| Crystal | Symmetry | System | Functional | Result | experiment |
|---|---|---|---|---|---|
| tetragonal TiIn2Sn | P4/mmm | - | r2SCAN | density 7.07 g/cm^3; energy relative to competing phases 112 meV atom⁻¹; energy of cohesion 3.29 eV/atom; density of states at the Fermi level 0.53 per eV per atom | - |
| Sc2Ti7Mo3N15 | Cmc21 | no spin | r2SCAN | density 5.39 g/cm^3; energy of cohesion 6.30 eV/atom; density of states at the Fermi level 0.128 per eV per atom | - |
| Ni3ZrO5 | Pc | - | r2SCAN+U | density 6.12 g/cm^3; energy relative to competing phases 42 meV atom⁻¹ | - |
| rhombohedral AgNbO3 | R-3 | - | r2SCAN | density 6.12 g/cm^3; energy relative to competing phases 11 meV atom⁻¹; energy of cohesion 5.65 eV/atom | AgNbO3 (perovskite type): density 6.782 g/cm³ (X-ray cell volume) |
| monoclinic FeTiAsSe2 | P21/m | - | r2SCAN+rVV10 | density 6.10 g/cm^3; energy relative to competing phases 44 meV atom⁻¹; energy of cohesion 4.45 eV/atom; density of states at the Fermi level 0.27 per eV per atom | - |
| trigonal Pt2SnVSe6 | P3m1 | - | r2SCAN+rVV10 | density 7.88 g/cm^3; energy relative to competing phases 125 meV atom⁻¹; energy of cohesion 4.19 eV/atom; density of states at the Fermi level 0.39 per eV per atom | - |
| Li6O2(O2) | C2/m | - | r2SCAN | density 2.11 g/cm^3; energy relative to competing phases 17 meV atom⁻¹; energy of cohesion 3.87 eV/atom | - |
| tetragonal CuPdO2 | I41/amd | - | r2SCAN+U | density 7.18 g/cm^3; energy relative to competing phases 37 meV atom⁻¹ | - |
| GaMo3O6 | P-1 | - | r2SCAN | density 6.00 g/cm^3; energy relative to competing phases 148 meV atom⁻¹; energy of cohesion 5.48 eV/atom | - |
| tetragonal Ti2FeRu5B2 | P4/mbm | - | r2SCAN | density 9.14 g/cm^3; energy relative to competing phases -21 meV atom⁻¹; energy of cohesion 6.33 eV/atom; density of states at the Fermi level 0.48 per eV per atom | - |
| monoclinic Zn6TeSe4O5(TeO3) | P21 | no spin | r2SCAN+rVV10 | density 5.07 g/cm^3; energy of cohesion 3.54 eV/atom | - |
| tetragonal HfMo2Mn | P4mm | - | r2SCAN | density 10.56 g/cm^3; energy relative to competing phases 133 meV atom⁻¹; energy of cohesion 5.21 eV/atom; density of states at the Fermi level 0.67 per eV per atom | - |